Relaxed structures from a DFT study of interstitial O near the interface of Al2O3 on GaN(0001)

They can include metastable forms and reference structures, such as a clean host or a free molecule. Learned potentials proposed many of the starting structures, and made any amorphous part.

A periodic cell (Al52Ga75H4N75O80), relaxed in r2SCAN:
286
Lattice="11.4785 0 0 -0.4415 11.47 0 -0.3313 -0.3754 23.6772" pbc="T T T"
N 5.578 3.227 0.003
N 8.735 2.48 0.13
N 2.515 4.025 0.051
N 10.95 4.814 0.144
N 3.915 9.376 0.096
N 0.788 10.108 0.057
N 6.538 0.189 0.25
N 0.325 1.713 0.202
N 7.858 5.504 0.2
N 4.733 6.266 0.213
N 6.979 8.56 0.182
N 1.679 7.083 0.26
N 10.05 7.847 0.324
N 9.168 10.918 0.312
Ga 5.14 1.474 0.695
Ga 2.148 2.217 0.707
Ga 7.324 3.703 0.744
Ga 2.564 10.619 0.714
Ga 10.472 3.028 0.79
Ga 4.294 4.459 0.765
Ga 1.237 5.264 0.806
Ga 6.521 6.791 0.835
Ga 3.472 7.627 0.809
Ga 5.645 9.839 0.799
Ga 10.979 11.359 0.822
Ga 8.295 0.741 0.867
Ga 9.617 6.037 0.888
Ga 0.351 8.384 0.855
Ga 8.69 9.112 0.91
N 5.178 1.447 2.681
N 2.106 2.218 2.678
N 10.497 2.987 2.736
N 7.387 3.731 2.715
N 4.3 4.495 2.726
N 1.228 5.275 2.748
N 2.544 10.627 2.696
N 8.285 0.704 2.792
N 9.615 6.029 2.806
N 6.522 6.799 2.771
N 3.433 7.58 2.752
N 0.352 8.342 2.785
N 8.723 9.104 2.829
N 5.643 9.863 2.751
N 10.956 11.39 2.76
Ga 3.422 0.939 3.341
Ga 6.502 0.188 3.371
Ga 0.352 1.711 3.372
Ga 8.725 2.489 3.395
Ga 5.625 3.217 3.356
Ga 2.543 3.985 3.374
Ga 10.95 4.756 3.412
Ga 7.833 5.506 3.388
Ga 4.746 6.283 3.368
Ga 1.674 7.057 3.399
Ga 10.061 7.826 3.421
Ga 6.95 8.59 3.419
Ga 3.869 9.37 3.375
Ga 0.804 10.125 3.406
Ga 9.18 10.899 3.413
N 6.514 0.184 5.32
N 3.417 0.938 5.302
N 0.343 1.698 5.325
N 8.737 2.473 5.343
N 5.637 3.226 5.309
N 2.535 3.987 5.328
N 7.844 5.519 5.331
N 4.752 6.293 5.318
N 1.661 7.045 5.345
N 3.865 9.361 5.325
N 0.782 10.11 5.348
N 10.942 4.752 5.356
N 10.06 7.815 5.361
N 6.962 8.595 5.357
N 9.181 10.887 5.356
Ga 4.31 4.503 5.934
Ga 11.389 -0.082 5.996
Ga 8.282 0.683 5.973
Ga 5.179 1.446 5.952
Ga 2.1 2.202 5.979
Ga 10.506 2.965 5.991
Ga 7.401 3.738 5.966
Ga 1.224 5.265 5.997
Ga 9.609 6.027 5.977
Ga 6.524 6.802 5.957
Ga 3.428 7.572 5.956
Ga 0.346 8.326 5.995
Ga 8.74 9.099 5.987
Ga 5.629 9.876 5.967
Ga 2.541 10.631 5.976
N -0.079 -0.099 7.947
N 8.286 0.668 7.922
N 5.169 1.447 7.896
N 2.091 2.196 7.937
N 10.514 2.951 7.943
N 7.409 3.736 7.912
N 4.312 4.51 7.874
N 9.605 6.017 7.921
N 6.537 6.816 7.897
N 3.424 7.573 7.9
N 0.346 8.311 7.943
N 8.76 9.092 7.932
N 5.627 9.884 7.91
N 2.527 10.624 7.921
N 1.214 5.259 7.962
Ga 8.735 2.448 8.547
Ga 5.628 3.228 8.508
Ga 2.569 3.976 8.538
Ga 4.766 6.301 8.488
Ga 6.971 8.619 8.52
Ga 3.86 9.363 8.54
Ga 6.505 0.203 8.565
Ga 3.418 0.923 8.578
Ga 0.339 1.665 8.625
Ga 10.903 4.745 8.583
Ga 7.839 5.529 8.557
Ga 1.677 7.054 8.576
Ga 10.063 7.787 8.582
Ga 0.785 10.082 8.614
Ga 9.191 10.882 8.584
N 5.625 3.243 10.434
N 4.78 6.318 10.408
N 6.981 8.67 10.449
N 6.476 0.252 10.513
N 3.39 0.909 10.528
N 8.741 2.447 10.48
N 2.602 3.968 10.493
N 7.814 5.532 10.514
N 10.067 7.748 10.529
N 3.852 9.373 10.474
N 9.214 10.89 10.527
N 0.329 1.628 10.61
N 10.878 4.736 10.555
N 1.701 7.022 10.555
N 0.793 10.015 10.574
Ga 7.393 3.716 11.033
Ga 1.228 5.208 10.998
Ga 4.375 4.554 11.059
Ga 6.511 6.867 11.065
Ga 3.491 7.589 11.08
Ga 8.772 9.11 11.078
Ga 5.623 9.925 11.073
Ga 8.273 0.668 11.185
Ga 5.123 1.513 11.169
Ga 2.109 2.2 11.158
Ga 10.471 2.923 11.155
Ga 0.338 8.229 11.239
Ga 2.532 10.596 11.207
Ga 9.54 6.014 11.26
Ga -0.512 11.268 11.305
H 8.296 0.601 12.716
O 7.32 3.357 12.846
O 1.135 5.009 12.829
O 6.599 7.382 12.826
O 4.703 1.963 12.944
O 4.804 4.793 12.896
O 3.904 7.532 12.877
O 9.091 8.97 12.899
O 5.315 10.01 12.886
O 1.814 2.397 12.986
O 10.401 3.004 13.092
O 9.059 6.119 13.117
O 0.24 7.838 13.129
O -0.241 10.717 13.104
O 2.553 10.779 13.082
Al 8.169 7.669 13.633
Al 5.612 3.307 13.716
Al 0.548 3.563 13.778
Al 5.315 8.405 13.804
Al 8.713 2.901 13.904
Al 4.069 6.087 13.885
Al 0.872 6.378 13.913
Al 4.134 10.879 13.986
Al 10.585 9.196 14.058
Al 1.144 11.087 14.326
Al 2.928 2.303 14.377
O 8.685 1.314 14.746
O 2.471 6.205 14.724
O -0.241 5.236 14.824
O 6.993 8.643 14.81
O 4.123 3.54 14.921
Al 9.375 5.724 14.89
O 5.567 0.47 14.993
O 5.108 6.865 15.05
O 9.68 7.652 15.038
O 4.308 9.416 15.028
O 6.714 2.952 15.146
O 3.113 0.659 15.153
O 8.995 4.015 15.206
O 0.738 9.547 15.205
O 9.459 10.277 15.205
O 0.473 0.732 15.259
O 1.445 3.088 15.294
Al 10.189 0.533 15.393
Al 7.05 1.172 15.57
O 7.559 5.945 15.576
Al 7.963 9.685 15.897
Al 6.563 7.325 16.061
Al 7.421 4.235 16.238
Al 4.536 0.822 16.498
Al 2.488 6.559 16.455
Al 0.675 2.047 16.627
Al 4.189 3.913 16.629
Al -0.078 5.207 16.623
O 7.258 11.109 16.568
O 0.762 6.741 16.741
Al 4.185 9.149 16.738
O 10.34 1.619 16.793
O 9.778 5.909 16.878
Al 9.663 7.707 16.916
O 2.707 8.23 16.896
Al 1.001 8.978 16.865
O 8.014 8.314 17.018
O 6.166 1.477 17.181
O 3.767 2.321 17.244
O 5.795 4.378 17.172
O 3.132 5.193 17.352
O 5.462 8.023 17.359
O 10.76 8.989 17.394
O 0.155 3.705 17.477
O 4.057 10.754 17.501
O 8.433 3.907 17.826
Al 9.495 2.524 18.025
Al 7.133 0.394 18.077
O 1.509 1.452 18.147
O 1.534 9.842 18.424
Al 8.986 5.583 18.506
O 7.189 5.96 18.631
O 8.494 1.22 18.739
Al 3.225 2.301 18.929
Al 5.861 7.195 18.869
Al 5.849 4.569 18.951
O 9.7 7.323 18.953
Al 10.258 9.354 19.077
Al 1.543 -0.031 19.169
Al 0.288 3.575 19.345
Al 2.919 5.391 19.337
O 4.651 5.963 19.321
O 5.913 10.902 19.32
O -0.635 11.08 19.266
O 2.148 3.721 19.388
O 10.622 5.051 19.378
O 1.624 6.678 19.403
O 8.676 10.182 19.414
Al 4.103 10.672 19.425
O 10.544 2.289 19.459
O 3.362 0.599 19.592
O 4.822 3.217 19.642
Al 9.876 0.563 19.674
Al 1.948 8.49 19.664
O 3.69 8.945 19.71
Al -0.233 6.728 19.806
Al 7.098 9.815 19.968
O 6.545 8.21 20.054
O 0.086 8.559 20.076
O 6.605 4.944 20.632
O 1.565 -0.291 21.14
O 0.512 3.688 21.282
O 3.004 5.21 21.292
O 9.357 0.681 21.423
O 6.737 2.053 21.369
O 4.015 10.749 21.422
Al 5.189 2.805 21.493
O 1.975 8.605 21.531
O 3.377 2.291 21.553
O 8.963 3.909 21.619
O 10.784 6.351 21.558
Al 3.126 0.462 21.71
O 7.249 9.823 21.731
Al 2.221 3.681 21.817
O 5.675 4.643 21.785
O 8.052 6.901 21.77
O 4.88 7.617 21.794
Al 3.678 9.014 21.792
O 10.026 9.284 21.787
Al 0.469 9.591 21.78
Al 8.346 2.143 21.924
Al 10.623 4.566 21.942
Al 6.648 8.099 21.928
Al 7.72 5.153 22.038
Al 4.372 5.968 22.047
Al 9.654 7.561 22.178
Al 8.794 10.524 22.171
H 6.224 -0.208 22.905
H -0.032 1.308 22.858
H 1.342 6.761 22.918
N 3.067 0.534 23.675

A periodic cell (Al52Ga75H4N75O80), relaxed in r2SCAN:
286
Lattice="11.4785 0 0 -0.4415 11.47 0 -0.3313 -0.3754 23.6772" pbc="T T T"
N 8.743 2.453 0.134
N 2.523 4.007 0.073
N 7.858 5.479 0.057
N 0.819 10.085 0.06
N 6.55 0.169 0.246
N 0.342 1.686 0.202
N 10.962 4.772 0.189
N 4.744 6.267 0.198
N 10.04 7.834 0.225
N 6.973 8.548 0.155
N 3.931 9.371 0.22
N 1.694 7.061 0.273
N 9.169 10.896 0.291
Ga 5.165 1.476 0.689
Ga 2.165 2.195 0.705
Ga 7.352 3.728 0.698
Ga 10.475 2.995 0.803
Ga 4.311 4.463 0.759
Ga 1.24 5.243 0.827
Ga 9.572 6.02 0.8
Ga 6.56 6.746 0.78
Ga 3.485 7.582 0.839
Ga 0.328 8.347 0.817
Ga 5.694 9.824 0.848
Ga 2.562 10.625 0.765
Ga 10.981 11.332 0.807
Ga 8.308 0.726 0.865
Ga 8.702 9.078 0.867
N 5.188 1.437 2.677
N 2.115 2.201 2.677
N 10.503 2.965 2.745
N 7.397 3.723 2.692
N 4.307 4.486 2.722
N 6.533 6.785 2.74
N 2.546 10.62 2.725
N 10.959 11.372 2.748
N 8.292 0.688 2.79
N 1.233 5.261 2.763
N 9.612 6.019 2.753
N 3.438 7.564 2.773
N 0.349 8.325 2.76
N 8.73 9.087 2.798
N 5.659 9.853 2.78
Ga 5.64 3.212 3.342
Ga 6.512 0.183 3.38
Ga 3.434 0.935 3.351
Ga 0.359 1.692 3.37
Ga 8.727 2.479 3.386
Ga 2.551 3.972 3.372
Ga 10.941 4.75 3.389
Ga 7.843 5.497 3.366
Ga 4.764 6.271 3.363
Ga 1.671 7.046 3.398
Ga 10.059 7.803 3.394
Ga 6.967 8.564 3.409
Ga 3.877 9.357 3.383
Ga 0.797 10.104 3.401
Ga 9.183 10.878 3.4
N 6.518 0.179 5.327
N 3.422 0.932 5.309
N 0.347 1.687 5.325
N 8.738 2.464 5.34
N 5.642 3.219 5.302
N 2.538 3.977 5.329
N 10.939 4.745 5.343
N 7.847 5.51 5.319
N 4.758 6.285 5.316
N 1.66 7.04 5.345
N 10.06 7.803 5.344
N 3.868 9.353 5.331
N 0.782 10.098 5.345
N 9.183 10.875 5.349
N 6.968 8.583 5.352
Ga 4.315 4.495 5.929
Ga 11.389 -0.092 5.993
Ga 8.288 0.675 5.97
Ga 5.184 1.442 5.954
Ga 2.102 2.194 5.98
Ga 10.507 2.958 5.982
Ga 7.404 3.732 5.96
Ga 1.221 5.257 5.986
Ga 9.608 6.019 5.968
Ga 6.53 6.791 5.953
Ga 3.43 7.563 5.95
Ga 0.341 8.316 5.99
Ga 8.744 9.087 5.98
Ga 5.635 9.866 5.963
Ga 2.541 10.623 5.974
N -0.081 -0.104 7.947
N 8.289 0.664 7.922
N 5.169 1.444 7.899
N 2.091 2.191 7.94
N 10.514 2.947 7.942
N 7.408 3.733 7.911
N 4.311 4.505 7.872
N 9.601 6.015 7.918
N 6.536 6.811 7.897
N 3.42 7.569 7.898
N 0.34 8.307 7.941
N 8.758 9.087 7.929
N 5.627 9.881 7.909
N 2.524 10.622 7.921
N 1.211 5.255 7.956
Ga 8.735 2.446 8.546
Ga 5.627 3.225 8.508
Ga 2.566 3.974 8.532
Ga 4.762 6.297 8.482
Ga 6.97 8.615 8.518
Ga 3.857 9.36 8.533
Ga 6.506 0.201 8.561
Ga 3.418 0.92 8.581
Ga 0.34 1.659 8.624
Ga 10.899 4.744 8.577
Ga 7.837 5.524 8.557
Ga 1.671 7.051 8.57
Ga 10.059 7.783 8.584
Ga 0.782 10.077 8.614
Ga 9.19 10.876 8.583
N 5.618 3.244 10.438
N 4.768 6.319 10.403
N 6.477 0.259 10.511
N 3.391 0.909 10.537
N 8.738 2.449 10.485
N 2.594 3.97 10.489
N 7.805 5.531 10.52
N 10.057 7.75 10.535
N 6.973 8.671 10.45
N 3.842 9.375 10.469
N 9.21 10.886 10.529
N 0.332 1.623 10.618
N 10.869 4.742 10.552
N 1.689 7.025 10.553
N 0.788 10.012 10.577
Ga 7.385 3.714 11.038
Ga 1.22 5.211 10.991
Ga 10.477 2.926 11.139
Ga 4.366 4.557 11.054
Ga 6.497 6.868 11.059
Ga 3.479 7.59 11.069
Ga 8.761 9.109 11.084
Ga 5.613 9.933 11.063
Ga 8.273 0.666 11.186
Ga 5.123 1.516 11.176
Ga 2.111 2.202 11.165
Ga 0.327 8.229 11.247
Ga 2.524 10.596 11.211
Ga 9.528 6.019 11.27
Ga -0.518 11.259 11.308
H 8.306 0.6 12.72
O 1.121 5.022 12.823
O 6.547 7.377 12.823
O 7.307 3.344 12.857
O 4.791 4.792 12.894
O 3.868 7.539 12.873
O 9.052 8.964 12.912
O 5.277 10.054 12.868
O 4.709 1.958 12.966
O 1.845 2.435 12.993
O 10.422 3.015 13.083
O 9.031 6.143 13.13
O 0.212 7.835 13.146
O -0.263 10.682 13.109
O 2.517 10.794 13.092
Al 8.107 7.674 13.639
Al 5.604 3.322 13.732
Al 0.566 3.571 13.773
Al 5.261 8.446 13.784
Al 8.746 2.937 13.864
Al 4.059 6.091 13.879
Al 0.873 6.381 13.915
Al 4.114 10.97 13.975
Al 10.542 9.18 14.076
Al 1.118 11.041 14.333
Al 2.935 2.344 14.411
O 8.696 1.381 14.749
O 2.465 6.187 14.724
O -0.238 5.268 14.846
O 6.919 8.686 14.771
Al 9.395 5.773 14.905
O 5.594 0.508 15.002
O 4.142 3.592 14.969
O 4.248 9.475 14.985
O 8.944 4.088 15.132
O 5.061 6.892 15.06
O 9.596 7.663 15.082
O 0.491 0.742 15.21
O 3.146 0.69 15.159
O 6.657 3.014 15.206
O 9.438 10.294 15.196
Al 10.202 0.543 15.349
O 1.445 3.104 15.3
O 0.637 9.519 15.271
Al 7.059 1.236 15.587
O 7.531 6.027 15.711
Al 7.902 9.748 15.826
Al 6.468 7.408 16.102
Al 7.44 4.278 16.238
Al 4.551 0.871 16.497
Al 2.532 6.541 16.451
O 7.27 11.182 16.533
Al 0.707 2.038 16.618
Al 4.329 3.965 16.695
Al -0.085 5.221 16.657
Al 4.082 9.225 16.679
O 10.394 1.562 16.78
O 0.81 6.723 16.787
O 2.664 8.235 16.845
O 9.783 5.876 16.93
Al 0.898 8.807 16.896
Al 9.413 7.638 16.972
O 7.853 8.437 16.983
O 6.173 1.502 17.213
O 3.813 2.374 17.259
O 5.908 4.52 17.346
O 3.211 5.219 17.392
O 5.317 8.087 17.353
O 0.153 3.692 17.482
O 4.028 10.807 17.486
O 10.676 8.727 17.584
O 8.508 3.811 17.688
Al 9.536 2.448 17.983
Al 7.151 0.397 18.07
O 1.559 1.42 18.119
O 1.515 9.794 18.432
O 8.517 1.201 18.735
Al 8.981 5.238 18.686
O 8.807 7.062 18.797
Al 3.252 2.309 18.935
Al 5.087 7.695 19.062
Al 1.579 -0.046 19.161
Al 5.863 4.59 19.172
Al 10.324 9.376 19.229
O 5.95 10.837 19.272
O -0.598 11.093 19.299
O 10.557 2.291 19.444
Al 0.304 3.571 19.354
O 2.139 3.702 19.37
O 10.7 5.127 19.376
Al 2.959 5.326 19.378
O 4.669 6.016 19.397
O 3.783 8.858 19.431
O 8.712 10.195 19.394
Al 4.146 10.688 19.39
O 1.714 6.669 19.462
O 3.405 0.597 19.599
Al 9.881 0.552 19.689
O 4.772 3.26 19.667
Al 2.006 8.493 19.676
O 7.502 4.983 19.756
O 9.742 7.603 19.752
Al 7.148 9.714 19.882
Al -0.063 6.692 19.991
O 6.491 8.136 19.954
O 0.229 8.561 20.177
O 1.617 -0.297 21.135
O 0.523 3.673 21.287
O 3.039 5.16 21.307
O 9.35 0.67 21.421
O 6.743 2.119 21.359
O 4.024 10.649 21.351
O 2.119 8.648 21.514
O 3.398 2.288 21.569
Al 5.228 2.944 21.57
O 8.999 3.855 21.622
O 5.762 4.761 21.586
Al 3.176 0.461 21.691
Al 7.572 5.076 21.672
O 10.882 6.283 21.669
O 7.993 6.862 21.723
O 7.285 9.749 21.654
O 4.847 7.639 21.759
O 10.072 9.313 21.758
Al 0.536 9.592 21.803
Al 8.355 2.145 21.929
Al 2.231 3.655 21.852
Al 6.646 8.058 21.89
Al 10.623 4.507 22.016
Al 4.466 5.904 22.021
Al 9.621 7.526 22.032
Al 3.722 9.025 22.049
Al 8.798 10.502 22.149
H 6.251 -0.237 22.902
H -0.022 1.291 22.859
H 1.364 6.698 22.931
N 3.099 0.508 23.665
N 5.259 2.855 23.67

A periodic cell (Al52Ga75H4N75O80), relaxed in r2SCAN:
286
Lattice="11.4785 0 0 -0.4415 11.47 0 -0.3313 -0.3754 23.6772" pbc="T T T"
N 5.574 3.225 0.015
N 0.783 10.086 0.036
N 8.725 2.452 0.132
N 2.51 4.011 0.082
N 10.942 4.792 0.148
N 7.842 5.489 0.124
N 6.531 0.167 0.247
N 0.326 1.691 0.197
N 4.714 6.273 0.233
N 6.952 8.545 0.161
N 3.895 9.368 0.206
N 1.666 7.066 0.262
N 10.02 7.823 0.291
N 9.155 10.89 0.298
Ga 5.146 1.473 0.694
Ga 2.151 2.198 0.704
Ga 7.33 3.714 0.723
Ga 2.532 10.629 0.75
Ga 10.463 3.008 0.782
Ga 4.297 4.46 0.776
Ga 1.217 5.246 0.816
Ga 9.571 6.005 0.842
Ga 6.526 6.757 0.813
Ga 0.32 8.359 0.831
Ga 5.661 9.825 0.84
Ga 10.964 11.338 0.806
Ga 8.292 0.724 0.865
Ga 3.454 7.587 0.851
Ga 8.672 9.084 0.893
N 5.177 1.436 2.682
N 2.106 2.204 2.676
N 10.495 2.972 2.731
N 7.388 3.723 2.706
N 4.297 4.487 2.736
N 2.531 10.623 2.715
N 10.949 11.375 2.746
N 8.282 0.689 2.79
N 1.221 5.265 2.755
N 9.605 6.015 2.78
N 6.52 6.788 2.761
N 3.422 7.568 2.781
N 0.341 8.331 2.768
N 8.715 9.09 2.815
N 5.643 9.853 2.774
Ga 6.502 0.183 3.379
Ga 3.422 0.935 3.35
Ga 0.349 1.697 3.364
Ga 8.723 2.48 3.386
Ga 5.628 3.209 3.351
Ga 2.539 3.975 3.373
Ga 10.938 4.747 3.4
Ga 7.831 5.497 3.38
Ga 4.749 6.273 3.373
Ga 1.659 7.046 3.406
Ga 10.051 7.806 3.404
Ga 6.95 8.57 3.422
Ga 3.861 9.362 3.384
Ga 0.789 10.11 3.406
Ga 9.175 10.883 3.404
N 6.516 0.179 5.325
N 3.42 0.934 5.308
N 0.345 1.691 5.32
N 8.739 2.467 5.338
N 5.64 3.221 5.307
N 2.535 3.981 5.329
N 10.94 4.746 5.35
N 7.845 5.513 5.327
N 4.755 6.289 5.323
N 10.059 7.806 5.35
N 3.865 9.357 5.332
N 0.781 10.102 5.348
N 9.183 10.878 5.35
N 1.658 7.041 5.35
N 6.964 8.587 5.359
Ga 4.312 4.498 5.933
Ga 11.389 -0.087 5.993
Ga 8.287 0.677 5.968
Ga 5.183 1.444 5.954
Ga 2.101 2.198 5.978
Ga 10.508 2.96 5.985
Ga 7.404 3.733 5.962
Ga 1.222 5.258 5.995
Ga 9.609 6.021 5.973
Ga 6.527 6.793 5.959
Ga 3.429 7.566 5.957
Ga 0.342 8.32 5.994
Ga 8.744 9.091 5.983
Ga 5.632 9.869 5.968
Ga 2.541 10.627 5.978
N -0.073 -0.099 7.946
N 8.295 0.666 7.917
N 5.176 1.447 7.897
N 2.098 2.197 7.935
N 10.521 2.95 7.941
N 7.417 3.736 7.909
N 4.317 4.51 7.874
N 9.61 6.018 7.92
N 6.544 6.813 7.9
N 3.43 7.572 7.902
N 0.349 8.31 7.943
N 8.767 9.089 7.929
N 5.635 9.881 7.911
N 2.534 10.625 7.923
N 1.22 5.258 7.963
Ga 8.742 2.448 8.542
Ga 5.636 3.23 8.505
Ga 2.576 3.975 8.538
Ga 4.771 6.299 8.491
Ga 6.98 8.616 8.519
Ga 3.866 9.362 8.539
Ga 6.514 0.202 8.557
Ga 3.425 0.927 8.578
Ga 0.349 1.665 8.624
Ga 10.908 4.746 8.58
Ga 7.845 5.527 8.559
Ga 1.682 7.055 8.574
Ga 10.069 7.786 8.585
Ga 0.791 10.082 8.611
Ga 9.197 10.879 8.58
N 5.637 3.251 10.43
N 4.79 6.321 10.413
N 6.995 8.668 10.448
N 6.493 0.253 10.502
N 3.404 0.921 10.528
N 8.75 2.45 10.476
N 2.613 3.972 10.494
N 7.823 5.535 10.52
N 10.077 7.753 10.534
N 3.863 9.377 10.476
N 9.223 10.89 10.524
N 0.348 1.633 10.613
N 10.886 4.743 10.553
N 1.711 7.03 10.554
N 0.806 10.02 10.572
Ga 7.402 3.718 11.035
Ga 1.238 5.215 10.988
Ga 10.484 2.927 11.138
Ga 4.386 4.557 11.064
Ga 6.52 6.871 11.073
Ga 3.502 7.592 11.084
Ga 8.782 9.112 11.084
Ga 5.64 9.927 11.06
Ga 8.286 0.671 11.178
Ga 5.146 1.518 11.16
Ga 2.126 2.208 11.176
Ga 0.35 8.236 11.24
Ga 2.544 10.608 11.197
Ga 9.547 6.021 11.267
Ga -0.503 11.273 11.295
H 8.317 0.613 12.711
O 1.155 5.027 12.817
O 6.604 7.394 12.835
O 4.77 1.938 12.938
O 7.33 3.357 12.851
O 4.811 4.789 12.905
O 3.918 7.532 12.882
O 9.094 8.977 12.909
O 5.351 10.02 12.874
O 1.834 2.431 13.011
O 10.415 3.005 13.072
O 9.057 6.141 13.124
O 0.256 7.855 13.14
O -0.234 10.722 13.092
O 2.571 10.826 13.073
Al 5.625 3.302 13.722
Al 8.167 7.684 13.652
Al 0.54 3.594 13.771
Al 5.327 8.413 13.807
Al 8.74 2.905 13.876
Al 4.083 6.09 13.898
Al 0.891 6.387 13.909
Al 4.172 10.919 13.937
Al 10.593 9.205 14.057
Al 1.156 11.129 14.296
Al 2.883 2.364 14.452
O 8.689 1.335 14.747
O 2.481 6.203 14.732
O -0.235 5.229 14.788
O 6.994 8.64 14.845
O 4.134 3.563 14.948
Al 9.388 5.745 14.894
O 5.569 0.484 14.999
O 4.285 9.445 14.974
O 5.112 6.877 15.072
O 9.7 7.657 15.057
O 3.093 0.717 15.177
O 0.466 0.773 15.203
O 6.696 2.973 15.182
O 8.998 4.035 15.156
O 0.756 9.609 15.204
O 9.467 10.269 15.206
O 1.408 3.136 15.325
Al 10.187 0.522 15.369
Al 7.055 1.185 15.577
O 7.567 5.962 15.64
Al 7.984 9.669 15.928
Al 6.55 7.337 16.131
Al 7.469 4.238 16.247
Al 4.53 0.852 16.485
Al 2.486 6.538 16.47
Al 0.663 2.009 16.631
Al -0.053 5.11 16.583
O 7.265 11.107 16.561
Al 4.276 3.943 16.661
Al 4.131 9.189 16.666
O 10.354 1.507 16.823
O 0.792 6.598 16.805
O 2.656 8.247 16.844
O 9.825 5.879 16.863
Al 9.702 7.679 16.95
Al 1.025 9.097 16.868
O 8.035 8.294 17.052
O 6.167 1.472 17.191
O 3.794 2.354 17.257
O 5.869 4.458 17.256
O 3.203 5.208 17.384
O 5.387 8.084 17.356
O 10.806 8.993 17.391
O 0.086 3.618 17.487
O 4.016 10.779 17.466
O 8.542 3.867 17.732
Al 9.535 2.471 18.02
Al 7.14 0.384 18.073
O 1.529 1.417 18.137
Al 9.158 5.455 18.507
O 1.584 9.868 18.468
O 8.495 1.199 18.751
Al 3.241 2.312 18.938
O 7.474 5.99 18.899
O 9.816 7.311 18.921
Al 5.782 4.604 19.033
Al 5.103 7.676 19.06
Al 10.277 9.309 19.089
Al 1.535 -0.021 19.211
O 5.909 10.85 19.28
O -0.631 11.043 19.296
Al 0.294 3.518 19.371
O 2.119 3.697 19.366
O 10.7 5.015 19.397
Al 2.914 5.334 19.386
O 4.638 6.007 19.383
O 1.669 6.667 19.439
O 3.766 8.816 19.421
O 8.682 10.136 19.379
Al 4.096 10.664 19.372
O 10.556 2.236 19.481
O 3.392 0.611 19.615
Al 9.865 0.521 19.682
O 4.75 3.286 19.655
Al 1.963 8.469 19.653
Al -0.179 6.705 19.824
O 7.368 4.83 19.863
Al 7.107 9.748 19.916
O 6.449 8.18 20.003
O 0.133 8.552 20.098
O 1.575 -0.282 21.142
O 0.505 3.663 21.307
O 3.011 5.167 21.314
O 3.974 10.624 21.339
O 9.319 0.644 21.418
O 6.712 2.122 21.359
O 10.759 6.327 21.547
O 2.047 8.644 21.48
O 3.387 2.301 21.573
Al 5.208 2.963 21.567
Al 3.158 0.465 21.682
O 8.935 3.866 21.65
O 5.731 4.761 21.703
O 7.975 6.864 21.712
O 7.244 9.774 21.684
Al 7.526 5.084 21.844
O 4.805 7.627 21.776
O 10.006 9.243 21.755
Al 0.471 9.581 21.76
Al 8.327 2.134 21.922
Al 2.21 3.659 21.864
Al 10.581 4.534 21.948
Al 6.608 8.071 21.895
Al 3.662 9.005 22.029
Al 4.428 5.902 22.058
Al 9.585 7.511 22.142
Al 8.775 10.485 22.157
H 6.234 -0.237 22.903
H -0.028 1.294 22.853
H 1.347 6.717 22.919
N 3.08 0.51 23.659
